First-principles data

Q: What does HSE06 give for V_O–H complex near the a-ZrO2/a-Al2O3 interface (5.2 Å into the amorphous Al2O3 from interface 1) (remark: one site in one model)?
A: The net magnetic moment (spin only) in charge state 0 is 1 μ_B, the shortest interatomic distance from the H atom to a bonded neighbour, Al, charge state 0 is 1.622 Å, the intrinsic atomic orbital charge, H atom, q = 0 is -0.21 e and the max. Hirshfeld spin per atom (Al, q = 0) is 0.34 μ_B.